Simulation summary

Bi3SbTe6 (R3m) by PBE+D3(BJ) → formation enthalpy -0.20 eV per atom
BaSrNBr (R3m) by PET-MAD-S 1.6 (machine-learned potential) → formation enthalpy -1.56 eV per atom
rhombohedral Y2MnAlO6 (No. 148) by DFT-PBE → formation enthalpy -2.91 eV per atom
monoclinic Mg2STe (No. 8) by PET-OMat-S (machine-learned potential) → formation enthalpy -1.10 eV per atom
hexagonal KNaBeF4 (No. 173) by DFT-r2SCAN → formation enthalpy -3.26 eV per atom
cubic BaSrTi2O6 (No. 225) by DFT-PBEsol → formation enthalpy -3.24 eV per atom
trigonal B2NP (No. 164) by PET-OMat-S (machine-learned potential) → formation enthalpy 1.14 eV per atom
MoN (I4/mmm) by PET-OMAD-S (machine-learned potential) (remark: doubtful: it includes the strain energy of another functional's geometry) → formation enthalpy -0.35 eV per atom [measured: MoN (phase not stated): formation enthalpy = -70 kJ/mol]